DFT results

* polar orthorhombic (Pca21) ZrO2 with Ba on 6.25% of the cation sites and Nb on 12.5% of the cation sites, stress-free, one quasi-random Zr26Nb4Ba2O64 cell, single domain, axis 1 the long one and 3 along the polarization as counted from fluorite: LDA (remark: not checked against measurements) d33 -2.6 pm/V, d31 -2.1 pm/V, d32 -4.8 pm/V, d15 -2.8 pm/V, d24 8.6 pm/V, effective piezoelectric coefficient d33,f of a clamped film along c -5.05 pm/V
* pristine (100) face of MgO, ordered monolayer of the phosphonic acid C8H19O3P (R-PO(OH)2 → RPO3H* + H*, R = octyl, H* on a surface anion), 3.25 molecules per nm², 2 per cell: optB88-vdW on rev-vdW-DF2 geometries (remark: not checked against measurements) per-molecule reaction energy ΔEr (from the uncoated surface and gaseous reactant, ΔEr < 0 favorable) -3.22 eV
* Ru(0001)/β-Si3N4(0001) CSL heterointerface containing Pd, most stable site, one solute atom per 1.58 nm², matched at 25:3 surface cells, rotated by 30°, Si3N4 strained by 2.6% and 2.6%: r²SCAN (remark: an idealized interface, with no sites tried inside the Si3N4) distance from the Pd solute to the nearest Ru atom 2.65 Å, distance from the Pd solute to the nearest Si atom 2.78 Å, distance from the Pd solute to the nearest N atom 2.93 Å, Bader charge of solute Pd -0.19 e, Voronoi volume of the Pd solute 15.5 Å3
* a shorted capacitor of wurtzite Al0.67Sc0.33N (0001) between Ti-ended TiN(111) electrodes, 8 cation planes thick, ordered alloy with zigzag chains of the rarer cation, rock-salt TiN strained to fit the film, abrupt single-domain model, with Nb in place of the metal of the electrode's first plane at its top interface, polarized away from the top interface, at the interface that the polarization points away from: r2SCAN+rVV10 (remark: not checked against measurements; the electrode is strained by up to 5.6%) areal density of Sc(film)–Nb(electrode) contacts 14.5 per nm², shortest Sc(film)–Nb(electrode) distance 2.77 Å, mean contact distance between the film's scandium and the electrode's niobium atoms 3.26 Å
* surface reaction Ti(CH3)Cl3_ads + Al_ads → Ti(CH3)Cl2_ads + AlCl_ads on Al-terminated Al3Ti(110): harmonic transition-state theory on r2SCAN+rVV10//rev-vdW-DF2 (remark: the same calculation in rev-vdW-DF2 missed its lab check on barriers) log10 of the forward rate constant in site⁻¹ s⁻¹ at 200 °C and unit coverages 4.5, log10 of the forward rate constant in site⁻¹ s⁻¹ at 300 °C and unit coverages 6.0, log10 of the forward rate constant in site⁻¹ s⁻¹ at 400 °C and unit coverages 7.1
* In-Ga-O in the amorphous phase (In:Ga at. ratio 3:1), O atom (bonded to 4 In at 2.13 to 2.31 Å), defect-free, quenched sample 5: r2SCAN with semicore states (remark: such values missed their lab check; a learned potential made the glass) ¹⁷O NMR quadrupolar coupling parameter C_Q 2.03 MHz
* organosilicate glass (SiCOH) with one methyl group to each Si (modelled as Si22C22O33H66), reaction Si-CH3 + CH3OH → Si-OCH3 + CH4 of one molecule with one Si-CH3 bond, at one 1.84 Å bond picked as typical, with the attacked Si bonded to 3 O and 1 C, and the leaving C to 3 H and 1 Si at angles of 110°, 111° and 113° to the bond: r2SCAN+rVV10 (remark: the glass is a bond-switching model) ΔE_ZPE (free gas + empty glass → pre-reactive complex) 0.07 eV, zero-point vibrational energy (ZPVE) correction to the saddle-point energy relative to the free molecule and the gas-free glass -0.05 eV, zero-point contribution to the reaction energy (referenced to the isolated molecule and the empty glass, by-product in the gas phase) -0.01 eV
* H2 (one molecule) on pristine free-standing single-layer 1H-WS2, in its physisorption well: HSE06-D3(BJ) on r2SCAN+rVV10 geometries computed Γ-point energy gap Eg in a supercell with 81 sheet atoms 2.32 eV